First-principles data

When Zn2SnO4 (P4122) with Ti on 12.5% of the Sn sites (1.5×10²¹ cm⁻³) (periodic array of neutral dopants, at the undoped r2SCAN lattice, no spin-orbit coupling) is calculated with HSE06 on r²SCAN geometries (remark: not checked against measurements), the average energy of the resonant Ti d level in the conduction band (VBM = 0) is 4.91 eV, the bottom of the Ti d level in the conduction band, measured from the valence band maximum is 4.70 eV, the E_max(Ti d level in CB) − E_v is 5.07 eV, the filling factor of the Ti d level inside the conduction band (CB) is 0.0 % and the fraction of the conduction-band Ti d level localized on Ti is 76 %.